Computed values

low-density a-InGaZnO4 (ρ = 5.53 g/cm³), O atom (neighbours Ga at 1.87 Å (which has 4 O), Zn at 1.89 Å (4 O), In at 2.06 Å (5 O); 3.23 Å from the defect) at an O vacancy (charge 0; the missing O was bonded to 1 Ga and 3 Zn; nearest metals Zn at 1.7 Å, Ga at 1.8 Å, Zn at 2.2 Å, Zn at 3.3 Å and Zn at 3.5 Å), 1 eV line broadening, absolute energy scale set by the measured peak of ZnO / r2SCAN with a full core hole (remark: such values missed their lab check; a learned potential made the glass) / onset of the O K-edge absorption (where the cross-section reaches 0.25 Mb): 531.49 eV / centroid of the O K-edge absorption (over 528 to 548 eV): 538.68 eV / peak energy of the O K-edge absorption (1st of 3 peaks): 535.1 eV / peak energy of the O K-edge absorption (2nd of 3 peaks): 536.9 eV / peak energy of the O K-edge absorption (3rd of 3 peaks): 538.7 eV
amorphous oxide with a metal composition of In:Ga:Zn = 1:4:1, O atom (neighbours Zn at 1.88 Å (which has 4 O), Ga at 1.89 Å (5 O), Zn at 1.99 Å (4 O), Ga at 2.15 Å (5 O)), sample 7, generated by quenching, no defect introduced, smeared by 1 eV, energy axis anchored to the peak position measured for ZnO / r2SCAN with half a core hole (remark: such values missed their lab check; a learned potential made the glass) / onset of the O K-edge absorption (where the cross-section reaches 0.25 Mb): 532.53 eV / centroid of the O K-edge absorption (over 528 to 548 eV): 539.60 eV / peak energy of the O K-edge absorption (1st of 4 peaks): 534.0 eV / peak energy of the O K-edge absorption (2nd of 4 peaks): 539.1 eV / peak energy of the O K-edge absorption (3rd of 4 peaks): 542.9 eV / peak energy of the O K-edge absorption (4th of 4 peaks): 546.9 eV
a-Ga-Zn-O (cation ratio Ga:Zn = 1:2), O atom (neighbours Ga at 1.82 Å (which has 4 O), Zn at 1.95 Å (4 O), Zn at 1.96 Å (4 O)), sample 5, generated by quenching, no defect introduced, smeared by 1 eV, energy axis anchored to the peak position measured for ZnO / LAK with a full core hole on r2SCAN geometries (remark: such values missed their lab check; a learned potential made the glass) / onset of the O K-edge absorption (where the cross-section reaches 0.25 Mb): 532.20 eV / centroid of the O K-edge absorption (over 528 to 548 eV): 538.48 eV / peak energy of the O K-edge absorption (1st of 2 peaks): 534.0 eV / peak energy of the O K-edge absorption (2nd of 2 peaks): 541.3 eV
amorphous In-Ga oxide (In:Ga = 2:1), O atom (neighbours Ga at 1.93 Å (which has 6 O), Ga at 2.02 Å (5 O), In at 2.22 Å (6 O), In at 2.23 Å (6 O); 3.0 Å from the defect) at an O vacancy (charge +2; the missing O was bonded to 2 In and 1 Ga; nearest metals Ga at 2.0 Å, In at 2.2 Å, In at 2.6 Å, In at 3.0 Å and Ga at 3.4 Å), 1 eV broadening, energy scale calibrated to ZnO's measured peak / r2SCAN with a full core hole (remark: such values missed their lab check; a learned potential made the glass) / onset of the O K-edge absorption (where the cross-section reaches 0.25 Mb): 531.95 eV / centroid of the O K-edge absorption (over 528 to 548 eV): 538.74 eV / peak energy of the O K-edge absorption (1st of 3 peaks): 533.1 eV / peak energy of the O K-edge absorption (2nd of 3 peaks): 534.4 eV / peak energy of the O K-edge absorption (3rd of 3 peaks): 539.6 eV
a-In-Ga-O (cation ratio In:Ga = 1:5), O atom (of a hydroxyl; neighbours Ga at 2.02 Å (which has 5 O), Ga at 2.15 Å (5 O), In at 2.32 Å (6 O); H at 0.991 Å; 0.99 Å from the defect) at interstitial H (charge +1; as a hydroxyl; nearest metals Ga at 2.5 Å, Ga at 2.6 Å, In at 2.8 Å, Ga at 2.8 Å and Ga at 2.8 Å), 1 eV line broadening, absolute energy scale set by the measured peak of ZnO / r2SCAN with a full core hole (remark: such values missed their lab check; a learned potential made the glass; includes a lasting rearrangement of the glass) / onset of the O K-edge absorption (where the cross-section reaches 0.25 Mb): 533.72 eV / centroid of the O K-edge absorption (over 528 to 548 eV): 539.64 eV / peak energy of the O K-edge absorption (1st of 2 peaks): 536.7 eV / peak energy of the O K-edge absorption (2nd of 2 peaks): 540.3 eV
a-Ga-Zn-O (cation ratio Ga:Zn = 5:1), O atom (of a hydroxyl; neighbours Ga at 1.85 Å (which has 4 O), Zn at 2.01 Å (5 O); H at 0.966 Å; 0.97 Å from the defect) at interstitial H (charge +1; as a hydroxyl; nearest metals Ga at 2.5 Å, Zn at 2.6 Å, Ga at 2.8 Å, Ga at 3.4 Å and Zn at 3.5 Å), 1 eV line broadening, absolute energy scale set by the measured peak of ZnO / LAK with a full core hole on r2SCAN geometries (remark: such values missed their lab check; a learned potential made the glass; includes a lasting rearrangement of the glass) / onset of the O K-edge absorption (where the cross-section reaches 0.25 Mb): 533.76 eV / centroid of the O K-edge absorption (over 528 to 548 eV): 539.55 eV / peak energy of the O K-edge absorption (1st of 4 peaks): 535.3 eV / peak energy of the O K-edge absorption (2nd of 4 peaks): 537.1 eV / peak energy of the O K-edge absorption (3rd of 4 peaks): 544.2 eV / peak energy of the O K-edge absorption (4th of 4 peaks): 547.1 eV
a-In-Zn-O (cation ratio In:Zn = 5:1), O atom (neighbours In at 2.10 Å (which has 5 O), In at 2.17 Å (6 O), In at 2.24 Å (6 O), In at 2.26 Å (6 O)), sample 4, generated by quenching, no defect introduced, smeared by 1 eV, energy axis anchored to the peak position measured for ZnO / r2SCAN with half a core hole (remark: such values missed their lab check; a learned potential made the glass) / onset of the O K-edge absorption (where the cross-section reaches 0.25 Mb): 531.31 eV / centroid of the O K-edge absorption (over 528 to 548 eV): 538.33 eV / peak energy of the O K-edge absorption (1st of 3 peaks): 533.3 eV / peak energy of the O K-edge absorption (2nd of 3 peaks): 538.7 eV / peak energy of the O K-edge absorption (3rd of 3 peaks): 541.1 eV
a-In-Ga-O (cation ratio In:Ga = 1:2), O atom (neighbours Ga at 1.86 Å (which has 4 O), In at 2.06 Å (4 O), In at 2.14 Å (5 O)), sample 8, generated by quenching, no defect introduced, smeared by 1 eV, energy axis anchored to the peak position measured for ZnO / LAK with a full core hole on r2SCAN geometries (remark: such values missed their lab check; a learned potential made the glass) / onset of the O K-edge absorption (where the cross-section reaches 0.25 Mb): 531.75 eV / centroid of the O K-edge absorption (over 528 to 548 eV): 538.29 eV / peak energy of the O K-edge absorption (1st of 3 peaks): 534.0 eV / peak energy of the O K-edge absorption (2nd of 3 peaks): 537.1 eV / peak energy of the O K-edge absorption (3rd of 3 peaks): 540.5 eV
a-In-Zn-O (cation ratio In:Zn = 1:1), O atom (neighbours Zn at 1.92 Å (which has 4 O), Zn at 2.01 Å (4 O), In at 2.22 Å (5 O), In at 2.27 Å (6 O)), sample 7, generated by quenching, no defect introduced, smeared by 1 eV, energy axis anchored to the peak position measured for ZnO / r2SCAN with a full core hole (remark: such values missed their lab check; a learned potential made the glass) / onset of the O K-edge absorption (where the cross-section reaches 0.25 Mb): 531.55 eV / centroid of the O K-edge absorption (over 528 to 548 eV): 538.32 eV / peak energy of the O K-edge absorption (1st of 3 peaks): 534.2 eV / peak energy of the O K-edge absorption (2nd of 3 peaks): 536.8 eV / peak energy of the O K-edge absorption (3rd of 3 peaks): 541.0 eV
a-In-Zn-O (cation ratio In:Zn = 1:2), O atom (neighbours Zn at 1.94 Å (which has 5 O), In at 2.10 Å (6 O), In at 2.14 Å (6 O), In at 2.28 Å (5 O)), sample 5, generated by quenching, no defect introduced, smeared by 1 eV, energy axis anchored to the peak position measured for ZnO / LAK with a full core hole on r2SCAN geometries (remark: such values missed their lab check; a learned potential made the glass) / onset of the O K-edge absorption (where the cross-section reaches 0.25 Mb): 531.83 eV / centroid of the O K-edge absorption (over 528 to 548 eV): 538.52 eV / peak energy of the O K-edge absorption (1st of 3 peaks): 533.7 eV / peak energy of the O K-edge absorption (2nd of 3 peaks): 536.5 eV / peak energy of the O K-edge absorption (3rd of 3 peaks): 540.4 eV
a-Ga-Zn-O (cation ratio Ga:Zn = 1:1), O atom (neighbours Ga at 1.87 Å (which has 4 O), Ga at 1.88 Å (4 O), Zn at 1.99 Å (4 O)), sample 6, generated by quenching, no defect introduced, smeared by 1 eV, energy axis anchored to the peak position measured for ZnO / r2SCAN with half a core hole (remark: such values missed their lab check; a learned potential made the glass) / onset of the O K-edge absorption (where the cross-section reaches 0.25 Mb): 532.53 eV / centroid of the O K-edge absorption (over 528 to 548 eV): 539.11 eV / peak energy of the O K-edge absorption (1st of 3 peaks): 534.7 eV / peak energy of the O K-edge absorption (2nd of 3 peaks): 537.6 eV / peak energy of the O K-edge absorption (3rd of 3 peaks): 544.1 eV